Simulation summary

When In_i near the a-Al2O3/a-InGaZn4O7 interface (4.5 Å into the amorphous Al2O3 from interface 2, bonded to 6 O at charge +3, bonded to 1 Al + 1 O at charge +1) is calculated with hybrid DFT (HSE06) (remark: one site in one model; one charge is only metastable; this method missed its lab check; includes rebonding), the vertical level above valence band of amorphous InGaZn4O7 (charge +2 to +3) is 1.15 eV, the relaxation energy after the vertical transition (charge +2 to +3) is 2.51 eV and the mass-weighted displacement ΔQ between the charge states (+3/+2) is 10.2 amu^½ Å.